[WC] Al2Te3 (I41md): volume = 35 A^3/atom
[DFT (r2SCAN)] InAuHf (F-43m, #216): isotropic Poisson ratio (VRH) = 0.295, v_L (polycrystal) = 4.100 km/s, polycrystalline transverse sound velocity = 2.209 km/s, θ_D^el = 261.8 K
[DFT-PBEsol] Ni3Cu3Ta2 (P-6m2, #187): N(E) within ~0.4 eV of E_F = 0.861 states/eV per atom
[PET-OMat-S (machine-learned potential)] Sn3In3Ni4 (P2/m, #10), 1 + 1 superlattice: volume = 18 A^3/atom
[hybrid DFT (HSE06)] In2Se (R-3m, #166): volume = 28 A^3/atom
[HSEsol] MgCaSbI, nanosheet, two layers, parallel, I over Sb: ionization potential (IP) = 5.6 eV
[r2SCAN+SOC] D03 GaFe3 (Fm-3m, #225): net spin moment = 1.8 μB/atom
[DFT-PBEsol] zinc-blende SiGe (F-43m): incompressibility = 81 GPa